First-principles data

| Compound | System | Method | Remark | Result |
|---|---|---|---|---|
| gaseous MnO3⁻ | singlet, anion of: manganese trioxide | ωB97M-V//ωB97X-D3(BJ) | - | S–T gap E<sub>triplet</sub> − E<sub>singlet</sub> (without ZPVE) 0.37 eV |
| bimolecular gas-phase exchange Ga(CH<sub>3</sub>)<sub>3</sub> + BH<sub>3</sub> → GaH(CH<sub>3</sub>)<sub>2</sub> + BH<sub>2</sub>CH<sub>3</sub> | - | CCSD(T)//ωB97X-D3(BJ) | not checked against measurements | Δ<sub>r</sub>H(298 K) -16.3 kJ mol⁻¹ |
| SrRuO<sub>3</sub>/t-BaTiO<sub>3</sub> (P4mm)/SrRuO<sub>3</sub> (001) junction with SrO-terminated electrodes at zero bias (short circuit) | 25 cation planes thick, ending in TiO2, cubic perovskite SrRuO3 strained to fit the film, abrupt single-domain model, planes counted from the interface that the polarization points away from | r2SCAN+rVV10 | not checked against measurements | out-of-plane polar shift between the cation and anion sublattices at cation layer 7 0.11 Å; out-of-plane polar shift between the cation and anion sublattices at cation layer 8 0.09 Å; out-of-plane polar shift between the cation and anion sublattices at cation layer 9 0.11 Å; out-of-plane polar shift between the cation and anion sublattices at cation layer 10 0.09 Å; out-of-plane polar shift between the cation and anion sublattices at cation layer 11 0.11 Å; out-of-plane polar shift between the cation and anion sublattices at cation layer 12 0.09 Å |
| ferroelectric orthorhombic hafnium oxide | pair made of a Ti-on-Hf substitution and a Hf vacancy defect, lowest-energy configuration for each charge state | HSE | not checked against measurements | hydrostatic strain-induced shift in formation energy for charge state q = -2 at ΔV/V = -1.5%, with E<sub>F</sub> at the valence band maximum 43 meV; hydrostatic strain-induced shift in formation energy for charge state q = -2 at ΔV/V = +1.5%, with E<sub>F</sub> at the valence band maximum -75 meV; E<sub>form</sub>(ε<sub>biax</sub> = -2%) − E<sub>form</sub>(ε<sub>biax</sub> = 0), (001) plane, q = -2, E<sub>F</sub> = E<sub>V</sub> -346 meV; E<sub>form</sub>(ε<sub>biax</sub> = +2%) − E<sub>form</sub>(ε<sub>biax</sub> = 0), (001) plane, q = -2, E<sub>F</sub> = E<sub>V</sub> 5 meV; ΔE<sub>f</sub> (q = -2, E<sub>F</sub> = E<sub>VBM</sub>) at -1% strain under uniaxial stress along [100] -107 meV; ΔE<sub>f</sub> (q = -2, E<sub>F</sub> = E<sub>VBM</sub>) at +1% strain under uniaxial stress along [100] 81 meV |